Within DFT-r2SCAN, the Na-Tl-Pb compound Na2TlPb (space group No. 225) is found to have an enthalpy of formation of -0.17 eV/atom.
strontium iron oxide (Sr2FeO3) (space group No. 71) was studied in DFT-r2SCAN, where its enthalpy of formation equals -2.50 eV/atom.
the K-Mg-Pb compound K2MgPb6 (space group No. 164) was studied in DFT-r2SCAN, where its enthalpy of formation equals -0.21 eV/atom.
Experiment gives CdSiP2 (I-42d) a formation enthalpy of -108.8 kJ/mol, or -0.2819 eV/atom. CdSiP2 (space group I-42d) was studied in r2SCAN+rVV10, where its enthalpy of formation equals -0.28 eV/atom.
Within DFT-HSE06, potassium niobium sulfide (KNbS2) (space group No. 194) is found to have an enthalpy of formation of -1.33 eV/atom.
Ni3GeTe2 (space group No. 194) was studied in DFT-PBEsol, where its enthalpy of formation equals -0.30 eV/atom.
sodium strontium antimonide (Na4SrSb2) (space group No. 166) was studied in r2SCAN+rVV10, where its enthalpy of formation equals -0.73 eV/atom.
Within DFT-PBEsol, sodium zirconium telluride (NaZr2Te3) (space group No. 160) is found to have an enthalpy of formation of -0.96 eV/atom.